[transition-state theory on r2SCAN+rVV10] single Cu adatom at a B-type step on Cu(111) with Ta in every other edge site (remark: this method missed its lab check on barriers; the adatom is metastable, as it's lower once it enters or rearranges the surface; the added element's arrangement is assumed; the prefactor is assumed, and may be tenfold off): single-path rate of adatom descent at the step via atomic exchange at 25 °C = 2.5e+10 s⁻¹, single-path rate of adatom descent at the step via atomic exchange at 100 °C = 6e+10 s⁻¹